* slab model of the tetragonal HfO2 (101) surface (P42/nmc, free-standing, 6 cation layers), indexing cell: 3.6 × 3.6 × 5.2 Å, surfaces: bare, defects per 45 Å² cell: 2 La_Hf and 1 V_O, dopant position: second cation layer: r2SCAN+rVV10 (remark: this method missed its lab check; the doped film is only metastable; includes the doped film's leaving its phase with the dopants in the middle) ΔE_seg referenced to the film's central layers (negative if exothermic) 0.183 eV per La
* slab model of the tetragonal Hf0.5Zr0.5O2 (101) surface (P42/nmc, free-standing, 6 cation layers), indexed on a 3.6 × 3.6 × 5.2 Å cell, Hf and Zr in alternate planes, bare, doped with 1 La for Hf and 1 interstitial H per 45 Å² cell, dopants in the second cation layer: r2SCAN on r2SCAN+rVV10 geometries (remark: the same calculation in r2SCAN+rVV10 missed its lab check; the doped film is only metastable; the doped film is only metastable with the dopants in the middle) ΔE_seg referenced to the film's central layers (negative if exothermic) -0.340 eV per La